Computed values

We ran HSE on a Si atom occupying an Al lattice site adjacent to an O atom occupying a N lattice site (SiAl–ON) in wurtzite aluminum nitride in P6_3mc (charge -1, spin 1/2, about Cs symmetry, nucleus: Al with 4 N at 1.87 to 1.91 Å, 5.13 Å from the atom with the most spin, mean of 2 alike) and found that its ²⁷Al CQ is 3.26 MHz, its EFG asymmetry parameter η is 0.47, its N↑ − N↓ in the atom's Voronoi cell is 0.006 electrons, its Ns↑ − Ns↓ in the atom's PAW sphere is 0.002 electrons and its p-orbital spin population in the atom's PAW sphere is 0.002 electrons.
We ran r2SCAN on HSE06 geometries on a Hg atom occupying an Al lattice site (HgAl) in sapphire (alumina) (charge 0, spin 1/2, about C1 symmetry, nucleus: Al with 6 O at 1.84 to 1.97 Å, 1.89 Å from the atom with the most spin) and found that its ²⁷Al CQ is -2.84 MHz and its N↑ − N↓ in the atom's Voronoi cell is -0.003 electrons.